r2SCAN meta-GGA predicts that Cu on Mg's site in MgO (Fm-3m) (in its lowest form at each charge) (remark: not checked against measurements) has a V<sub>rel</sub> (q = +1, E<sub>F</sub> = VBM) of -0.9 Å³ and a relaxation volume at charge +1, Fermi level at the bottom of the conduction band of 8.9 Å³.
scalar-relativistic r2SCAN predicts that a two-atom system of uncharged Nb and Mo in free space (lowest-energy electronic solution found, head-on encounter, energy as E<sub>CM</sub>) (remark: not checked against measurements) has a minimum internuclear distance at a collision energy of 1000 eV of 0.666 Å and a minimum internuclear distance at a collision energy of 3000 eV of 0.4729 Å.